First-principles data

With DFT (r2SCAN), we obtain for SiO2 (I-42d, no. 122) (at 6 GPa) (remark: doubtful) a hole mass (harmonic mean over directions) of 4.973 m_e.